Task: estimate the rev-vdW-DF2 result for a layer of adsorbed NO on aluminum-terminated NiAl (100) (lateral cell area: 1.0 nm²) (remark: not checked against measurements; the surface itself rearranges; at best metastable in rev-vdW-DF2).
Answer: average chemisorption or physisorption energy per adsorbate at 11.0 per nm², negative if bound -3.33 eV

Q: What does r2SCAN+rVV10//rev-vdW-DF2 give for an adlayer of vtms on Al/Cu-terminated θ-CuAl2(101) (1.88 nm² cell, vtms: vinyltrimethylsilane, SiC5H12) (remark: not checked against measurements)?
A: The average chemisorption or physisorption energy per adsorbate at 0.5 per nm², negative if bound is -0.97 eV, the average chemisorption or physisorption energy per adsorbate at 1.1 per nm², negative if bound is -1.01 eV, the average chemisorption or physisorption energy per adsorbate at 1.6 per nm², negative if bound is -0.99 eV, the average chemisorption or physisorption energy per adsorbate at 2.1 per nm², negative if bound is -1.05 eV and the average chemisorption or physisorption energy per adsorbate at 2.7 per nm², negative if bound is -0.91 eV.

Q: What does optB88-vdW//rev-vdW-DF2 give for MoO2 adsorbed on Mo(321) (lateral cell area: 1.11 nm²) (remark: not checked against measurements; at best metastable in rev-vdW-DF2)?
A: The average chemisorption or physisorption energy per adsorbate at 9.0 per nm², negative if bound is -6.34 eV and the average chemisorption or physisorption energy per adsorbate at 10.8 per nm², negative if bound is -5.57 eV.